First-principles data

* AlN(0001) surface with 75% of the surface Al sites terminated by OH and 25% by H$_2$O, band of the O-H stretch of hydrogen-bonded OH bonded to Al (one mode per cell), cell area 1.0 nm²: r2SCAN+rVV10 (remark: the slab has an unscreened polarization field; noisy force constants; rough for a hydrogen-bonded group) Morse estimate of the anharmonic vibrational wave number 3469 cm-1